## orthorhombic MoS$_6$Se$_2$Ta$_3$ in Imm2, orthorhombic, point defect $\mathrm{Bi_{Ta}}$ (next to 4 S and 2 Se), on 1 of 6 sublattice sites
OFR2 results
remark: doubtful: the cells may differ in a second way, such as a distortion that only some of them made, so their differences needn't come from the stated change
D(E) averaged from about 0.4 eV below to about 0.4 eV above E$_F$: 0.488 states/eV per atom

## trigonal ordered MoVS$_{1.5}$Te$_{2.5}$ in P3m1, trigonal
LDA results
D(E) averaged from about 0.4 eV below to about 0.4 eV above E$_F$: 0.428 states/eV per atom
near-E$_F$ spin polarization: -14.52 %
largest single-site spin moment (m$_{max}$): 0.764 μB

## tetragonal uranium gold antimonide (UAuSb$_2$) in P4/nmm, tetragonal
PBEsol results
D(E) averaged from about 0.4 eV below to about 0.4 eV above E$_F$: 1.653 states/eV per atom
largest single-site spin moment (m$_{max}$): 2.131 μB

## tetragonal gadolinium nickel oxide (GdNi$_2$O$_4$) in I4$_1$/a, tetragonal
PBEsol results
D(E) averaged from about 0.4 eV below to about 0.4 eV above E$_F$: 0.615 states/eV per atom
near-E$_F$ spin polarization: -43.04 %
largest single-site spin moment (m$_{max}$): 6.871 μB

## MnPt5 in C2/m
r2SCAN+rVV10 results
remark: not the ground state
D(E) averaged from about 0.4 eV below to about 0.4 eV above E$_F$: 0.968 states/eV per atom
near-E$_F$ spin polarization: 16.27 %
largest single-site spin moment (m$_{max}$): 4.154 μB

## trigonal Hf$_2$NbS$_3$Te$_3$ in P3m1, trigonal, point defect $\mathrm{Sb_{Te}}$ (site 2 of 3), on 1 of 12 sublattice sites
r2SCAN+D3(BJ) results
D(E) averaged from about 0.4 eV below to about 0.4 eV above E$_F$: 0.423 states/eV per atom

## trigonal titanium tantalum nitride (TiTaN) in P3m1, trigonal, point defect $\mathrm{P_{N}}$, on 1 of 9 sublattice sites
HSE06 results
D(E) averaged from about 0.4 eV below to about 0.4 eV above E$_F$: 0.227 states/eV per atom

## orthorhombic intermetallic Sr$_2$Au$_3$CuGa$_4$ in C222, orthorhombic
vdW-DF2 results
D(E) averaged from about 0.4 eV below to about 0.4 eV above E$_F$: 0.469 states/eV per atom

## monoclinic S$_2$Te$_3$Y$_6$Zn in C2/m, monoclinic, point defect $\mathrm{P_{Te}}$ (site 1 of 2), on 1 of 9 sublattice sites
r2SCAN results
D(E) averaged from about 0.4 eV below to about 0.4 eV above E$_F$: 0.381 states/eV per atom

## orthorhombic intermetallic NbW$_3$ in Immm, orthorhombic
OFR2 results
D(E) averaged from about 0.4 eV below to about 0.4 eV above E$_F$: 0.412 states/eV per atom

## Ta4Pt4Si3Ge in Pm
HISS+SOC results
D(E) averaged from about 0.4 eV below to about 0.4 eV above E$_F$: 0.354 states/eV per atom

## Au4Ag in C2/m
HSEsol results
D(E) averaged from about 0.4 eV below to about 0.4 eV above E$_F$: 0.227 states/eV per atom

## rhombohedral intermetallic La$_3$CoBi in R$\bar{3}$m, rhombohedral, point defect $\mathrm{Ru_{Co}}$, on 1 of 7 sublattice sites
optPBE-vdW results
D(E) averaged from about 0.4 eV below to about 0.4 eV above E$_F$: 0.934 states/eV per atom

## tetragonal intermetallic ScPd$_2$Ni in P4/mmm, tetragonal
PBEsol results
D(E) averaged from about 0.4 eV below to about 0.4 eV above E$_F$: 0.913 states/eV per atom
near-E$_F$ spin polarization: -18.05 %
Hill shear modulus: 74.31 GPa
polycrystalline Young's modulus (Hill): 194.0 GPa
elastic stiffness constant C$_{11}$: 234.5 GPa
elastic stiffness constant C$_{12}$: 128.6 GPa

## YScGa in P4/nmm, neutral Ga-on-Y antisite, 24-atom cell
PBEsol results
D(E) averaged from about 0.4 eV below to about 0.4 eV above E$_F$: 1.118 states/eV per atom

## tetragonal calcium gold copper germanide (CaAuCuGe$_2$) in I$\bar{4}$m2, tetragonal
AM05 results
D(E) averaged from about 0.4 eV below to about 0.4 eV above E$_F$: 0.316 states/eV per atom